DFT results

1. amorphous SiO₂ with 4.1 OH/nm², reaction O-H* + Hf(MeCp)2Me(OMe) → O-Hf(MeCp)2(OMe)* + CH4 (Hf(MeCp)2Me(OMe) = methoxo(methyl)bis(methylcyclopentadienyl)hafnium) at a full inhibitor layer of trimethoxy(propyl)silane (bound by Si(nPr)(OMe)3 + H* → SiC5H13O2* + CH4O; 2.8 per nm²), less one molecule per cell,, lateral cell area: 1.45 nm²: r2SCAN+rVV10 (remark: an unconfirmed saddle; one patch of a glass that a learned potential made; the slab has a lower form) H–C distance of the forming or breaking bond in the activated complex 1.33 Å, Hf–O distance of the forming or breaking bond in the activated complex 2.81 Å, O–H distance of the forming or breaking bond in the activated complex 1.28 Å, Hf–C distance of the forming or breaking bond in the activated complex 2.44 Å